Computed values

crystal, system, method, remark, core-electron binding energy shift ΔCEBE of In 3d from the In mean in the defect-free film [eV]
amorphous In-Ga-Zn oxide (In:Ga:Zn = 3:1:2), "In atom (with a share of the trapped electrons; neighbours O at 2.15, 2.22 and 2.49 Å; nearest metal Zn at 2.96 Å; 3.93 Å from the defect) at interstitial H (charge -1; as a hydroxyl; nearest metals Zn at 2.4 Å, Zn at 2.4 Å, Zn at 2.6 Å, In at 2.6 Å and In at 2.7 Å)", LAK ΔSCF on r2SCAN geometries, "not checked against measurements; a learned potential made the glass; it may ionize in a larger cell; metals trap two of the electrons, and in HSE06 such forms are almost never as stable as charge +1; without the cell's charged background, about 0.2 eV higher per unit of positive charge", -0.82